DFT results

At the BEEF-vdW level, Mg2Rh3In (space group Cmmm) (remark: doubtful: it includes the strain energy of another functional's geometry) shows a formation energy of -0.50 eV/atom.

According to r2SCAN+rVV10, tetragonal RuIr$_{4}$Co$_{3}$ (space group P4/mmm) (remark: doubtful: it includes the strain energy of another functional's geometry) has a formation energy of 0.05 eV/atom.

According to vdW-DF3-opt2, hexagonal TaNbPd$_{6}$ (space group P$\bar{6}$m2) has a formation energy of -0.45 eV/atom.

At the r2SCAN level, monoclinic Ba$_{2}$ZnO$_{3}$ (space group C2/c) shows a formation energy of -2.50 eV/atom.